Calculated properties

## Sn2PtS5Se, neutral S vacancy (site 3 of 5) in a sheet, calculated in a cell of 27 atoms
EV93 results
remark: doubtful
ionisation energy: 5.09 eV

## intermetallic ZrV2Ga4 (#139), (101) surface, d_slab = 12.0 Å
r2SCAN+D3(BJ)-ATM results
calculated band gap: 0.00 eV